First-principles data

Compound  System  Method  Remark  ΔEr (each adsorbed species calculated separately) [eV]
decomposition of surface-bound OCHCHCO to surface-bound OCCHCO and hydrogen adatom on Rh(100)  -  optB88-vdW//rev-vdW-DF2  not checked against measurements  0.21
elementary step AlH(N(CH3)2)2* → N(CH3)2* + AlH(N(CH3)2)* on Al/Ru-terminated RuAl(110)  -  RPBE//rev-vdW-DF2  this method puts whole depositions too far uphill  -0.04
N2O* → N2* + O* on Cp-precovered Ir(111) (1.9 Cp/nm²)  simulation cell of 1.61 nm² in the surface plane  RPBE//rev-vdW-DF2  not checked against measurements; the layer rearranges into a lower form than its reference; the layer has a lower arrangement that the search missed  -1.91